Simulation summary

Q³ α-cristobalite SiO$_{2}$(101) surface (4.9 SiOH nm⁻²), gain peak (mostly the scissor of NH2 bonded to Hf) in the infrared difference spectrum (after less before, reacting groups only, field normal to the surface, 20 cm-1 line width) of the step O-HfBr3* + NH3 → O-HfBr2(NH2)* + HBr (earlier: HfBr4 binds at O-H and loses Br as HBr), lateral cell size 1.6 nm²; r²SCAN+rVV10 (remark: not checked against measurements; the product may have lower forms); IR intensity gain per cell, expressed as a single line of equal peak height 7.0 km/mol
H/Si(100)-(2×1) at 1 ML coverage (one H on each dimerized Si), gain peak (mostly the antisymmetric deformation of CH3 bonded to C) in the infrared difference spectrum (after less before, reacting groups only, field normal to the surface, 20 cm-1 line width) of the step Si-H* + Hf(MeCp)2Me(OMe) → Si-Hf(MeCp)2(OMe)* + CH4, lateral cell size 1.2 nm²; r²SCAN+rVV10 (remark: not checked against measurements; the product may have lower forms); IR intensity gain per cell, expressed as a single line of equal peak height 9.0 km/mol